Compound; System; Theory; Remark; Fermi level above the 4H-SiC VBM at which charge states 0 and -1 have equal formation energy [eV]; 0/-1 defect level measured down from the conduction-band bottom of 4H-SiC [eV]; 0/-1 trap level above the valence band edge of amorphous SiO₂ [eV]; Depth of the (0/-1) defect level below the conduction band edge of amorphous SiO₂ [eV]
interstitial H near the interface of SiO2 on 4H-SiC(1-100); 0.1 Å into the 4H-SiC from interface 1, bonded to 1 O at charge +1, bonded to 1 O at charge -1; HSE06 hybrid DFT; "one site in one model; the H stays a proton, with its electrons on the stack's own atoms; its depth differs with its charge; this method missed its lab check"; 2.33; 0.80; 4.48; 2.99